Computed values

interstitial H in amorphous In-Y oxide (In:Y = 5:1), 12 sampled sites that can trap electrons, Fermi level at the conduction band minimum | DD-PBE0 (remark: a learned potential made the glass; not checked against measurements) | fraction of sites where charge state +1 has the lowest formation energy 100 %
substitutional H on an O site in amorphous indium tungsten oxide (In/W = 14/1), 10 sites able to capture electrons sampled, E_F − E_CBM = 0 | HISS (remark: a learned potential made the glass; not checked against measurements; single trapped electrons weren't searched, and may be lower in hybrids) | fraction of sites where charge state +1 has the lowest formation energy 100 %